Within hybrid DFT (HSE06), the $\mathrm{He_{i}}^{×}$ defect in Cr$_{2}$AgS$_{4}$ (I4$_{1}$/amd) (28 atoms per supercell) (remark: doubtful: the cell's symmetry or starting geometry may have kept it from a lower structure) is found to have a maximum site-projected spin moment of 3.017 Bohr magnetons. Within HSE12s, a (100)-oriented trirutile WV$_{2}$O$_{6}$ surface (7.0 Å thick) (remark: doubtful: the run may have ended in a false, metastable or unconverged electronic or spin state) is found to have a maximum site-projected spin moment of 1.629 Bohr magnetons. Within DFT (r2SCAN), a (100)-oriented CsK$_{2}$OsO$_{4}$ surface (I$\bar{4}$m2) (16.0 Å thick) is found to have a maximum site-projected spin moment of 0.492 Bohr magnetons. Within SOGGA, a (110)-oriented SrV$_{3}$O$_{8}$ surface (C2/m) (14.0 Å thick) is found to have a maximum site-projected spin moment of 0.828 Bohr magnetons. Within r2SCAN+rVV10+SOC, MnPtSe$_{2}$S$_{2}$ (P2/m) (remark: not the ground state) is found to have a maximum site-projected spin moment of 3.285 Bohr magnetons and a maximum absolute local orbital moment of 0.008 Bohr magnetons. BaCaRu3O10 (Cm) was studied in hybrid DFT (HSE06) (remark: doubtful), where its maximum site-projected spin moment equals 1.366 Bohr magnetons. a (010)-oriented FeNb$_{2}$O$_{6}$ surface (C2/m) (7.5 Å thick) was studied in hybrid DFT (HSE06), where its maximum site-projected spin moment equals 3.560 Bohr magnetons. UO$_{2}$ (Fm$\bar{3}$m) was studied in v2-sregTM, where its maximum site-projected spin moment equals 1.976 Bohr magnetons. When it is measured, the ordered moment is 1.74 μB (fluorite, for U). RbMnO$_{2}$ (P$\bar{1}$) was studied in PBEsol+SOC (remark: not the ground state), where its maximum site-projected spin moment equals 3.531 Bohr magnetons and its maximum absolute local orbital moment equals 0.005 Bohr magnetons. a (11$\bar{2}$0)-oriented AcCuF$_{6}$ surface (R$\bar{3}$m) (10.7 Å thick) was studied in hybrid DFT (HSE06), where its maximum site-projected spin moment equals 1.221 Bohr magnetons. Within MS-B86bl, the $\mathrm{Ag_{Cu}}$ defect in H$_{2}$CuSe$_{2}$O$_{6}$ (P2$_{1}$/c) (substitution level 1/4) (remark: not the ground state) is found to have a maximum site-projected spin moment of 0.680 Bohr magnetons. Within DFT-PBEsol, Rb2AgCrCl6 (Fm-3m) is found to have a maximum site-projected spin moment of 2.764 Bohr magnetons.